Calculations on a 2D form of NbMoSe4 [Cm] (1 ML) with r2SCAN+rVV10 (remark: doubtful: it includes the strain energy of another functional's geometry) yield a formation energy of -0.77 eV/atom.